Calculated properties

We ran r²SCAN on La6N2Se3S (C2/m) and found that its La 5d electron count per atom (filled states) is 1.7, its centre of gravity of the occupied La 5d states with respect to the Fermi energy is -2.79 eV, its La 4f electron count per atom (filled states) is 0.2, its centre of gravity of the occupied La 4f states with respect to the Fermi energy is -2.45 eV, its N 2p electron count per atom (filled states) is 4.0 and its centre of gravity of the occupied N 2p states with respect to the Fermi energy is -2.81 eV.
We ran r²SCAN on MgPt3In2 (P2/m) and found that its Pt 5d electron count per atom (filled states) is 9.2, its centre of gravity of the occupied Pt 5d states with respect to the Fermi energy is -3.48 eV, its In 5s electron count per atom (filled states) is 1.1, its centre of gravity of the occupied In 5s states with respect to the Fermi energy is -7.06 eV, its In 5p electron count per atom (filled states) is 2.3 and its centre of gravity of the occupied In 5p states with respect to the Fermi energy is -4.52 eV.
We ran r²SCAN on Y3AgZn3 (C2/m) and found that its Y 4d electron count per atom (filled states) is 2.3, its centre of gravity of the occupied Y 4d states with respect to the Fermi energy is -1.49 eV, its Ag 4d electron count per atom (filled states) is 9.8, its centre of gravity of the occupied Ag 4d states with respect to the Fermi energy is -5.24 eV, its Zn 3d electron count per atom (filled states) is 9.9 and its centre of gravity of the occupied Zn 3d states with respect to the Fermi energy is -7.26 eV.
We ran r²SCAN on Dy2O2(CN2) (P-3m1) and found that its Dy 5d electron count per atom (filled states) is 1.2, its DOS-weighted average of E − E_VBM over occupied Dy 5d states is -2.91 eV, its C 2p electron count per atom (filled states) is 1.9, its DOS-weighted average of E − E_VBM over occupied C 2p states is -4.55 eV, its O 2p electron count per atom (filled states) is 4.9 and its DOS-weighted average of E − E_VBM over occupied O 2p states is -2.13 eV.
We ran r²SCAN on Tl6RuF12 (P-1) and found that its F 2p electron count per atom (filled states) is 5.6 and its DOS-weighted average of E − E_VBM over occupied F 2p states is -4.12 eV.
When NbMnIrGa (F-43m) is calculated with r²SCAN, the Ga 4s electron count per atom (filled states) is 1.1, the centre of gravity of the occupied Ga 4s states with respect to the Fermi energy is -8.13 eV, the Ga 4p electron count per atom (filled states) is 2.6 and the centre of gravity of the occupied Ga 4p states with respect to the Fermi energy is -4.17 eV.
When Sr3HoRhO6 (R-3c) is calculated with r²SCAN, the Ho 5d electron count per atom (filled states) is 1.3, the DOS-weighted average of E − E_VBM over occupied Ho 5d states is -3.43 eV, the Rh 4d electron count per atom (filled states) is 7.3, the DOS-weighted average of E − E_VBM over occupied Rh 4d states is -2.38 eV, the O 2p electron count per atom (filled states) is 5.1 and the DOS-weighted average of E − E_VBM over occupied O 2p states is -2.94 eV.
We ran r²SCAN on ordered Mg0.5Zn0.5Al (I4/mmm) and found that its Zn 3d electron count per atom (filled states) is 10, its centre of gravity of the occupied Zn 3d states with respect to the Fermi energy is -7.72 eV, its Al 3p electron count per atom (filled states) is 2.7 and its centre of gravity of the occupied Al 3p states with respect to the Fermi energy is -3.70 eV.
When C18H16Cl2N2O10 (P-1) is calculated with r2SCAN+rVV10, the N 2p electron count per atom (filled states) is 1.8, the DOS-weighted average of E − E_VBM over occupied N 2p states is -8.39 eV, the Cl 3p electron count per atom (filled states) is 5.0 and the DOS-weighted average of E − E_VBM over occupied Cl 3p states is -3.57 eV.
We ran r2SCAN+rVV10 on Rb2PdBr3F (Amm2) and found that its Rb 4p electron count per atom (filled states) is 6.0, its DOS-weighted average of E − E_VBM over occupied Rb 4p states is -9.61 eV, its Pd 4d electron count per atom (filled states) is 8.8, its DOS-weighted average of E − E_VBM over occupied Pd 4d states is -1.53 eV, its Br 4p electron count per atom (filled states) is 5.5 and its DOS-weighted average of E − E_VBM over occupied Br 4p states is -1.93 eV.
When Li4Y3PuSe8 (R-3m) is calculated with r²SCAN, the Y 4d electron count per atom (filled states) is 1.8, the Pu 6d electron count per atom (filled states) is 2.1, the Pu 5f electron count per atom (filled states) is 5.3, the DOS-weighted average of E − E_VBM over occupied Pu 5f states is -0.57 eV, the Se 4p electron count per atom (filled states) is 4.8 and the DOS-weighted average of E − E_VBM over occupied Se 4p states is -2.54 eV.
We ran r2SCAN+rVV10 on C24H24N2O12 (P-1) and found that its C 2p electron count per atom (filled states) is 2.5, its DOS-weighted average of E − E_VBM over occupied C 2p states is -5.70 eV, its H 1s electron count per atom (filled states) is 0.5, its DOS-weighted average of E − E_VBM over occupied H 1s states is -7.31 eV, its O 2p electron count per atom (filled states) is 4.8 and its DOS-weighted average of E − E_VBM over occupied O 2p states is -4.66 eV.
We ran r2SCAN+rVV10 on C13H12ClN3O4 (C2/c) and found that its N 2p electron count per atom (filled states) is 3.8, its DOS-weighted average of E − E_VBM over occupied N 2p states is -6.17 eV, its Cl 3p electron count per atom (filled states) is 1.4 and its DOS-weighted average of E − E_VBM over occupied Cl 3p states is -9.03 eV.
When Mn2Hf3S8 (C2/m) is calculated with r²SCAN, the Mn 3d electron count per atom (filled states) is 5.3, the DOS-weighted average of E − E_VBM over occupied Mn 3d states is -3.01 eV, the Hf 5d electron count per atom (filled states) is 2.6, the S 3p electron count per atom (filled states) is 4.8 and the DOS-weighted average of E − E_VBM over occupied S 3p states is -3.11 eV.
When MnGeF4 (Pmn21) is calculated with r2SCAN+U, the Mn 3d electron count per atom (filled states) is 5.1, the DOS-weighted average of E − E_VBM over occupied Mn 3d states is -2.06 eV, the Ge 4s electron count per atom (filled states) is 1.7, the DOS-weighted average of E − E_VBM over occupied Ge 4s states is -3.74 eV, the Ge 4p electron count per atom (filled states) is 1.0 and the DOS-weighted average of E − E_VBM over occupied Ge 4p states is -3.63 eV.
When Rb2Yb2SbP (P4mm) is calculated with r2SCAN+rVV10, the Rb 4p electron count per atom (filled states) is 6.0, the DOS-weighted average of E − E_VBM over occupied Rb 4p states is -13.34 eV, the Yb 5d electron count per atom (filled states) is 1.6, the Yb 4f electron count per atom (filled states) is 13.9, the DOS-weighted average of E − E_VBM over occupied Yb 4f states is -0.08 eV and the Sb 5s electron count per atom (filled states) is 1.5.
We ran r²SCAN on Rb2KSnF6 (R-3m) and found that its Rb 4p electron count per atom (filled states) is 6.0, its DOS-weighted average of E − E_VBM over occupied Rb 4p states is -10.67 eV, its K 3p electron count per atom (filled states) is 6.0, its DOS-weighted average of E − E_VBM over occupied K 3p states is -12.98 eV, its Sn 5s electron count per atom (filled states) is 1.1 and its DOS-weighted average of E − E_VBM over occupied Sn 5s states is -4.87 eV.
We ran r²SCAN on Hf8MnPd3 (P4/mmm) and found that its Hf 5d electron count per atom (filled states) is 3.0, its centre of gravity of the occupied Hf 5d states with respect to the Fermi energy is -1.81 eV, its Mn 3d electron count per atom (filled states) is 5.5, its centre of gravity of the occupied Mn 3d states with respect to the Fermi energy is -2.91 eV, its Pd 4d electron count per atom (filled states) is 9.2 and its centre of gravity of the occupied Pd 4d states with respect to the Fermi energy is -3.94 eV.
When La6AuZn (I4/mmm) is calculated with r²SCAN, the La 5d electron count per atom (filled states) is 2.3, the centre of gravity of the occupied La 5d states with respect to the Fermi energy is -1.09 eV, the La 4f electron count per atom (filled states) is 0.1, the centre of gravity of the occupied La 4f states with respect to the Fermi energy is -0.81 eV, the Au 5d electron count per atom (filled states) is 9.5 and the centre of gravity of the occupied Au 5d states with respect to the Fermi energy is -4.77 eV.
We ran r²SCAN on Ce3PdPt2InSn2 (Amm2) and found that its Ce 5d electron count per atom (filled states) is 2.2, its centre of gravity of the occupied Ce 5d states with respect to the Fermi energy is -2.65 eV, its Ce 4f electron count per atom (filled states) is 1.2, its centre of gravity of the occupied Ce 4f states with respect to the Fermi energy is -0.26 eV, its Pd 4d electron count per atom (filled states) is 9.2 and its centre of gravity of the occupied Pd 4d states with respect to the Fermi energy is -3.54 eV.
We ran r²SCAN on Cu2AlSe2S (Cc) and found that its Cu 3d electron count per atom (filled states) is 9.7, its centre of gravity of the occupied Cu 3d states with respect to the Fermi energy is -2.17 eV, its Al 3p electron count per atom (filled states) is 1.6, its Se 4p electron count per atom (filled states) is 4.8, its centre of gravity of the occupied Se 4p states with respect to the Fermi energy is -3.34 eV and its S 3p electron count per atom (filled states) is 4.8.
When AgAsSeO6 (P312) is calculated with r²SCAN, the Se 4p electron count per atom (filled states) is 1.5, the DOS-weighted average of E − E_VBM over occupied Se 4p states is -7.92 eV, the O 2p electron count per atom (filled states) is 4.7 and the DOS-weighted average of E − E_VBM over occupied O 2p states is -4.23 eV.
When C30H24CoN8O10 (P-1) is calculated with r2SCAN+rVV10, the Co 3d electron count per atom (filled states) is 7.2, the DOS-weighted average of E − E_VBM over occupied Co 3d states is -3.28 eV, the C 2p electron count per atom (filled states) is 2.4, the DOS-weighted average of E − E_VBM over occupied C 2p states is -6.36 eV, the O 2p electron count per atom (filled states) is 4.7 and the DOS-weighted average of E − E_VBM over occupied O 2p states is -5.30 eV.
When Sc5Rh6Sn (Immm) is calculated with r²SCAN, the Sc 3d electron count per atom (filled states) is 1.8, the centre of gravity of the occupied Sc 3d states with respect to the Fermi energy is -2.87 eV, the Rh 4d electron count per atom (filled states) is 8.4, the centre of gravity of the occupied Rh 4d states with respect to the Fermi energy is -3.03 eV, the Sn 5s electron count per atom (filled states) is 1.3 and the centre of gravity of the occupied Sn 5s states with respect to the Fermi energy is -8.82 eV.
We ran r2SCAN+rVV10 on C15H16F3NO4 (P-1) and found that its C 2p electron count per atom (filled states) is 2.6, its DOS-weighted average of E − E_VBM over occupied C 2p states is -5.40 eV, its H 1s electron count per atom (filled states) is 0.7, its DOS-weighted average of E − E_VBM over occupied H 1s states is -5.66 eV, its O 2p electron count per atom (filled states) is 4.5 and its DOS-weighted average of E − E_VBM over occupied O 2p states is -4.09 eV.
When ZrH2Cl6 (C2/c) is calculated with r2SCAN+rVV10, the Zr 4d electron count per atom (filled states) is 2.4, the H 1s electron count per atom (filled states) is 0.4, the DOS-weighted average of E − E_VBM over occupied H 1s states is -4.54 eV, the Cl 3p electron count per atom (filled states) is 5.3 and the DOS-weighted average of E − E_VBM over occupied Cl 3p states is -1.52 eV.
We ran r2SCAN+rVV10 on Fr2LiVS4 (Fddd) and found that its V 3d electron count per atom (filled states) is 3.7, its DOS-weighted average of E − E_VBM over occupied V 3d states is -2.09 eV, its S 3p electron count per atom (filled states) is 4.8 and its DOS-weighted average of E − E_VBM over occupied S 3p states is -1.54 eV.
We ran r²SCAN on CaCuSi (I41md) and found that its Cu 3d electron count per atom (filled states) is 9.7, its centre of gravity of the occupied Cu 3d states with respect to the Fermi energy is -3.37 eV, its Si 3p electron count per atom (filled states) is 3.8 and its centre of gravity of the occupied Si 3p states with respect to the Fermi energy is -2.18 eV.
We ran r²SCAN on Sr2ZnAl7 (P-4m2) and found that its Zn 3d electron count per atom (filled states) is 10, its centre of gravity of the occupied Zn 3d states with respect to the Fermi energy is -7.56 eV, its Al 3p electron count per atom (filled states) is 2.5 and its centre of gravity of the occupied Al 3p states with respect to the Fermi energy is -2.96 eV.
When VRuRhZn (F-43m) is calculated with r²SCAN, the Zn 3d electron count per atom (filled states) is 9.9 and the centre of gravity of the occupied Zn 3d states with respect to the Fermi energy is -7.47 eV.
We ran r²SCAN on Rh6BSb2 (C2/m) and found that its Sb 5p electron count per atom (filled states) is 3.0 and its centre of gravity of the occupied Sb 5p states with respect to the Fermi energy is -5.15 eV.
We ran r²SCAN on LaNi2Ga (Pmma) and found that its La 5d electron count per atom (filled states) is 2.3, its centre of gravity of the occupied La 5d states with respect to the Fermi energy is -2.57 eV, its La 4f electron count per atom (filled states) is 0.2, its centre of gravity of the occupied La 4f states with respect to the Fermi energy is -1.70 eV, its Ni 3d electron count per atom (filled states) is 8.8 and its centre of gravity of the occupied Ni 3d states with respect to the Fermi energy is -1.94 eV.